{"compound": "OH-terminated α-cristobalite SiO2(101) bearing 4.9 single Si–OH groups per square nanometer", "system": "N atom (in C7H20HfN3; bonded to H, C and Hf; accepting an H bond from O) of the adsorbed product of the step O-Hf(NEtMe)3* + MeNH2 → O-Hf(NHMe)(NEtMe)2* + HNEtMe (earlier: Hf(NEtMe)4 binds at O-H and loses NEtMe as HNEtMe), surface coverage 0.61 nm⁻²", "method": "PBEsol ΔSCF on r2SCAN+rVV10 geometries", "remark": "its lab check passed, but had no case like this; the product may have lower forms", "BE(N 1s) relative to E_vac of the surface prior to adsorption (single-line experimental calibration) [eV]": 403.41}
{"compound": "β-Si3N4(0001) surface with 6.0 NH2 and 6.0 NH groups per nm²", "system": "N atom (in F4H3MoN2; bonded to H, N and Mo) of the adsorbed product of the step N-MoF5* + N2H4 → N-MoF4(NHNH2)* + HF (earlier: MoF6 binds at N-H and loses F as HF), surface coverage 0.67 nm⁻²", "method": "HSE06 ΔSCF on r2SCAN+rVV10 geometries", "remark": "its lab check passed, but had no case like this; the product may have lower forms; less sure, as electrons probably drifted into a level that the hole pulls down", "BE(N 1s) relative to E_vac of the surface prior to adsorption (single-line experimental calibration) [eV]": 403.10, "ΔBE(N 1s) vs. the substrate peak [eV]": 2.66}